According to PBE0-D3(BJ)//ωB97X-D3(BJ), the gas-phase protolysis TiCp(OH)2Cl + H2O → TiCp(OH)3 + HCl (remark: the same calculation in ωB97M-V missed its lab check on transition metals' reaction enthalpies) has an enthalpy of reaction at 298 K of 46.1 kJ/mol.

At the PW6B95-D3(BJ)//ωB97X-D3(BJ) level, the gas-phase protolysis WBr5 + HI → WBr4I + HBr (remark: the same calculation in ωB97M-V missed its lab check on transition metals' reaction enthalpies; strong spin-orbit coupling is left out) shows an enthalpy of reaction at 298 K of -2.1 kJ/mol.

According to PW6B95-D3(BJ)//ωB97X-D3(BJ), the gas-phase addition Mo((CH3)3CN)2Cl2 + H2 → MoH((CH3)3CNH)((CH3)3CN)Cl2 (remark: not checked against measurements) has an enthalpy of reaction at 298 K of 17.1 kJ/mol.

At the PW6B95-D3(BJ)//ωB97X-D3(BJ) level, the ligand-exchange pathway from WH3Br2 + SiH4 to WH4Br + SiH3Br in the gas phase (remark: not checked against measurements; strong spin-orbit coupling is left out) shows an enthalpy of reaction at 298 K of 79.3 kJ/mol.

At the PW6B95-D3(BJ)//ωB97X-D3(BJ) level, the ligand-exchange pathway from SiBr(CH3)3 + Al(CH3)3 to Si(CH3)4 + Al(CH3)2Br in the gas phase (remark: not checked against measurements) shows an enthalpy of reaction at 298 K of -62.5 kJ/mol.

At the ωB97M-V//ωB97X-D3(BJ) level, the gas-phase ligand exchange Mo(CH2CHCH2)Cp(CO)2 + BCl3 → MoCpCl(CO)2 + BCl2CH2CHCH2 (remark: not checked against measurements) shows an enthalpy of reaction at 298 K of 73.2 kJ/mol, a ΔG of reaction at 100 °C and 1 bar of 53.5 kJ/mol, a ΔG of reaction at 200 °C and 1 bar of 49.1 kJ/mol, a ΔG of reaction at 300 °C and 1 bar of 44.7 kJ/mol and a ΔG of reaction at 400 °C and 1 bar of 40.5 kJ/mol.

At the r2SCAN-D4//ωB97X-D3(BJ) level, the ligand-exchange pathway from RhF6 + In(CH3)3 to Rh(CH3)F5 + In(CH3)2F in the gas phase (remark: not checked against measurements; a species has a lower, rearranged form; a species is a high-lying quartet, not what would really form) shows an enthalpy of reaction at 298 K of -152.8 kJ/mol.

At the r2SCAN-D4//ωB97X-D3(BJ) level, the gas-phase oxidative addition RhCp + HBr → RhHCpBr (remark: the same calculation in ωB97M-V missed its lab check on transition metals' reaction enthalpies) shows an enthalpy of reaction at 298 K of -249.9 kJ/mol.

According to ωB97M-V//ωB97X-D3(BJ), the gas-phase oxidative addition Ir(CH2CHCH2)(CO)3 + N2H4 → Ir(CH2CHCH2)(NH2)2(CO)3 (remark: this method missed its lab check on transition metals' reaction enthalpies) has an enthalpy of reaction at 298 K of -23.6 kJ/mol, a ΔG of reaction at 100 °C and 1 bar of 34.7 kJ/mol, a ΔG of reaction at 200 °C and 1 bar of 50.1 kJ/mol, a ΔG of reaction at 300 °C and 1 bar of 65.1 kJ/mol and a ΔG of reaction at 400 °C and 1 bar of 79.9 kJ/mol.

At the PBE0-D3(BJ)//ωB97X-D3(BJ) level, the vapor-phase oxidative addition (OA) step RuH2(PF3)3 + CH3OH → RuH3(CH3O)(PF3)3 (remark: the same calculation in ωB97M-V missed its lab check on transition metals' reaction enthalpies; a species has a lower, rearranged form; a species is a high-lying quintet, not what would really form) shows an enthalpy of reaction at 298 K of 524.6 kJ/mol.

At the CCSD(T)//ωB97X-D3(BJ) level, the gas-phase reaction SiH(CH3)(NH2)2 + NH3 → SiH(NH2)3 + CH4 shows an enthalpy of reaction at 298 K of -70.5 kJ/mol.

According to CCSD(T)//ωB97X-D3(BJ), the homogeneous gas reaction SiCl(CH3)3 + SiCl3 → Si(CH3)3 + SiCl4 (abstraction route) has an enthalpy of reaction at 298 K of 34.3 kJ/mol.

According to PW6B95-D3(BJ)//ωB97X-D3(BJ), the vapor-phase oxidative addition (OA) step RhCl(CO) + HBr → RhHBrCl(CO) (remark: the same calculation in ωB97M-V missed its lab check on transition metals' reaction enthalpies) has an enthalpy of reaction at 298 K of -109.5 kJ/mol.

According to r2SCAN-D4//ωB97X-D3(BJ), the gas-phase protolysis Si(OCH3)4 + HI → SiI(OCH3)3 + CH3OH has an enthalpy of reaction at 298 K of 30.7 kJ/mol.

At the PBE0-D3(BJ)//ωB97X-D3(BJ) level, the gas-phase protolysis HfCl4 + (CH3)3CNH2 → Hf((CH3)3CNH)Cl3 + HCl (remark: the same calculation in ωB97M-V missed its lab check on transition metals' reaction enthalpies) shows an enthalpy of reaction at 298 K of 62.1 kJ/mol.

At the ωB97M-V//ωB97X-D3(BJ) level, the gas-phase protolysis Rh(Me-amd)(CO)2 + CH3SH → Rh(CH3S)(CO)2 + HMe-amd (HMe-amd: N,N'-dimethylacetamidine, Me-amd: N,N'-dimethylacetamidinate) (remark: this method missed its lab check on transition metals' reaction enthalpies) shows an enthalpy of reaction at 298 K of 48.8 kJ/mol, a ΔG of reaction at 100 °C and 1 bar of 43.2 kJ/mol, a ΔG of reaction at 200 °C and 1 bar of 40.9 kJ/mol, a ΔG of reaction at 300 °C and 1 bar of 38.5 kJ/mol and a ΔG of reaction at 400 °C and 1 bar of 36.0 kJ/mol.